| Formula | Space group | Case | Method | Nearest-neighbor distance of Pt in bulk, q = 0 [angstrom] | Löwdin charge of Pt in the bulk, charge state 0 [e] | Defect-induced volume change upon relaxation in the bulk, charge 0 [Å³] |
|---|---|---|---|---|---|---|
| Si | Fd-3m | interstitial Pt at the 90° Shockley partial, Burgers vector 1/6⟨112⟩, line along ⟨110⟩, glide plane (111), core structure: glide set, with the double-period reconstruction, one defect per 15.4 Å of line | r²SCAN | 2.40 | 0.32 | 14.0 |